DFT results

Mo2TaN4 (P63/mmc) by r²SCAN => volume 11.2 Å³/atom